At the HSE06 level, monoclinic HfCu2SeS2 in P21/m (remark: doubtful: it includes the strain energy of another functional's geometry) shows a mixing energy relative to Cu2HfS3 and Cu2HfSe3 in the P21/m structure of 2.756 meV atom⁻¹.